| Compound | Space group | System | Functional | Remark | Result |
|---|---|---|---|---|---|
| CsKZnSn | Ama2, No. 40 | - | DFT-r2SCAN | - | formation energy per atom -0.2 eV per atom |
| La2Ir | P-3m1 | neutral La interstitial, 27-atom cell, La-rich | DFT-HSE06 | doubtful: it includes the strain energy of another functional's geometry | defect formation energy 2.2 eV |
| SeS$_2$ | P1, No. 1 | point defect Bi$_{Se}$ (site 1 of 2), 1/12 substitution | mBEEF | - | total spin magnetic moment of the cell 0.999 Bohr magnetons; largest local magnetic moment (spin contribution) 0.366 Bohr magnetons |
| Zn$_7$Ga$_3$ | P$\bar{1}$, No. 2 | neutral point defect Va$_{Zn}$ (site 3 of 4), Ga-rich case, periodic cell with 30 atoms | DFT-PBEsol | - | defect formation energy 0.4 eV |